amorphous In-Zn oxide (In:Zn = 1:3), Zn atom (bonded to 4 O; to 5 O without the defect; 3.43 Å from the defect) at interstitial H (charge -1; as H on metal; nearest metals In at 2.0 Å, In at 2.1 Å, Zn at 2.4 Å, Zn at 2.6 Å and Zn at 2.7 Å)
functional: r²SCAN
remark: such values missed their lab check; a learned potential made the glass; usually not the lowest form at this charge
⁶⁷Zn C_Q: -11.1 MHz
electric-field-gradient (EFG) asymmetry η: 0.35

amorphous In-Ga-Zn oxide (In:Ga:Zn = 1:1:2), Zn atom (bonded to 4 O; 3.49 Å from the defect) at an O vacancy (charge 0; the missing O was bonded to 1 Ga and 2 Zn; nearest metals Ga at 1.5 Å, Zn at 1.6 Å, Zn at 2.0 Å, Zn at 3.5 Å and Zn at 3.6 Å)
functional: r²SCAN
remark: such values missed their lab check; a learned potential made the glass; the sign means little, as η is near 1
⁶⁷Zn C_Q: 23.3 MHz
electric-field-gradient (EFG) asymmetry η: 0.95

a-InGaZnO4 cooled at a rate of 3 × 10¹² K/s, Zn atom (bonded to 4 O; to 5 O without the defect; 2.12 Å from the defect) at an O vacancy (charge +2; the missing O was bonded to 2 In, 1 Ga and 1 Zn; nearest metals In at 2.0 Å, Zn at 2.1 Å, Ga at 2.3 Å, In at 2.8 Å and In at 2.8 Å)
functional: HSE06 on r²SCAN geometries
remark: such values missed their lab check; a learned potential made the glass; includes a lasting rearrangement of the glass; the sign means little, as η is near 1
⁶⁷Zn C_Q: -25.6 MHz

amorphous In-Ga-Zn oxide (In:Ga:Zn = 1:1:4), Zn atom (neighbours O at 1.96, 1.98, 2.06 and 2.06 Å; nearest metal Zn at 3.08 Å; 2.13 Å from the defect) at an O vacancy (charge +2; the missing O was bonded to 1 In, 1 Ga and 2 Zn; nearest metals Zn at 1.7 Å, Zn at 2.1 Å, Ga at 2.3 Å, In at 2.7 Å and Zn at 3.1 Å)
functional: HSE06 on r²SCAN geometries
remark: such values missed their lab check; a learned potential made the glass
⁶⁷Zn C_Q: 26.3 MHz
electric-field-gradient (EFG) asymmetry η: 0.24

amorphous ternary oxide containing indium and zinc in a mole ratio of 1 to 2, Zn atom (bonded to 4 O; 2.54 Å from the defect) at an O vacancy (charge +2; the missing O was bonded to 1 In and 3 Zn; nearest metals In at 2.3 Å, Zn at 2.4 Å, Zn at 2.5 Å, Zn at 2.7 Å and Zn at 3.3 Å)
functional: r²SCAN
remark: such values missed their lab check; a learned potential made the glass
⁶⁷Zn C_Q: 31.8 MHz
electric-field-gradient (EFG) asymmetry η: 0.37

amorphous In-Ga-Zn oxide (In:Ga:Zn = 3:1:2), Zn atom (bonded to 4 O; 3.41 Å from the defect) at an O vacancy holding one H (charge -1; as H on metal; the missing O was bonded to 2 In and 1 Ga; nearest metals Ga at 1.8 Å, In at 2.2 Å, In at 2.4 Å, Ga at 3.4 Å and Zn at 3.5 Å)
functional: HSE06 on r²SCAN geometries
remark: such values missed their lab check; a learned potential made the glass; it may ionize in a larger cell; metals trap two of the electrons, and in HSE06 such forms are almost never as stable as charge +1
⁶⁷Zn C_Q: 15.1 MHz

amorphous InGaZnO_x (In/Ga/Zn molar ratio 5/1/3), Zn atom (bonded to 5 O; 3.83 Å from the defect) at an O vacancy holding one H (charge +1; as H on metal; the missing O was bonded to 3 In and 1 Ga; nearest metals Ga at 1.8 Å, In at 2.2 Å, In at 2.3 Å, In at 2.3 Å and In at 3.4 Å)
functional: HSE06 on r²SCAN geometries
remark: such values missed their lab check; a learned potential made the glass
⁶⁷Zn C_Q: -8.3 MHz

amorphous InGaZnO_x (In/Ga/Zn molar ratio 5/1/6), Zn atom (bonded to 3 O; to 4 O without the defect; 3.24 Å from the defect) at interstitial H (charge -1; as a hydroxyl; nearest metals Zn at 2.3 Å, Zn at 2.4 Å, In at 2.7 Å, In at 2.7 Å and In at 3.1 Å)
functional: HSE06 on r²SCAN geometries
remark: such values missed their lab check; a learned potential made the glass; metals trap two of the electrons, and in HSE06 such forms are almost never as stable as charge +1; includes a lasting rearrangement of the glass
⁶⁷Zn C_Q: 19.4 MHz

amorphous ternary oxide containing gallium and zinc in a mole ratio of 1 to 2, Zn atom (bonded to 4 O; 3.88 Å from the defect) at interstitial H (charge +1; as a hydroxyl; nearest metals Zn at 2.5 Å, Zn at 2.5 Å, Zn at 2.5 Å, Zn at 2.9 Å and Ga at 2.9 Å)
functional: HSE06 on r²SCAN geometries
remark: such values missed their lab check; a learned potential made the glass
⁶⁷Zn C_Q: 37.2 MHz

amorphous ternary oxide containing indium and zinc in a mole ratio of 1 to 5, Zn atom (bonded to 4 O; 3.28 Å from the defect) at an O vacancy holding two H (charge 0; as two H on metals; the missing O was bonded to 1 In and 3 Zn; nearest metals Zn at 2.0 Å, Zn at 2.1 Å, In at 2.4 Å, Zn at 2.6 Å and Zn at 2.6 Å)
functional: HSE06 on r²SCAN geometries
remark: such values missed their lab check; a learned potential made the glass
⁶⁷Zn C_Q: -16.5 MHz

amorphous InGaZnO_x (In/Ga/Zn molar ratio 1/2/1), Zn atom (bonded to 4 O; 3.82 Å from the defect) at an O vacancy (charge 0; the missing O was bonded to 1 In, 2 Ga and 1 Zn; nearest metals In at 1.4 Å, Ga at 1.8 Å, Zn at 2.5 Å, Ga at 2.5 Å and Ga at 3.5 Å)
functional: HSE06 on r²SCAN geometries
remark: such values missed their lab check; a learned potential made the glass
⁶⁷Zn C_Q: -22.8 MHz

amorphous Ga-Zn oxide (Ga:Zn = 1:1), Zn atom (bonded to 4 O at 1.88 to 2.13 Å), defect-free, quenched sample 1
functional: HSE06 on r²SCAN geometries
remark: such values missed their lab check; a learned potential made the glass
⁶⁷Zn C_Q: 26.0 MHz

amorphous ternary oxide containing indium and zinc in a mole ratio of 1 to 1, Zn atom (bonded to 4 O; 2.74 Å from the defect) at interstitial H (charge -1; as a hydroxyl; nearest metals In at 2.6 Å, In at 2.6 Å, Zn at 2.7 Å, In at 2.7 Å and Zn at 2.7 Å)
functional: LAK on r²SCAN geometries
remark: such values missed their lab check; a learned potential made the glass; the structure isn't a minimum in HSE06; it may ionize in a larger cell; metals trap two of the electrons, and in HSE06 such forms are almost never as stable as charge +1; includes a lasting rearrangement of the glass
⁶⁷Zn C_Q: 19.4 MHz

amorphous In-Ga-Zn oxide (In:Ga:Zn = 1:3:6), Zn atom (bonded to 4 O; 2.89 Å from the defect) at interstitial H (charge -1; as H on metal; nearest metals Ga at 1.6 Å, In at 2.4 Å, Zn at 2.9 Å, Ga at 2.9 Å and Ga at 3.0 Å)
functional: LAK on r²SCAN geometries
remark: such values missed their lab check; a learned potential made the glass; usually not the lowest form at this charge
⁶⁷Zn C_Q: -14.1 MHz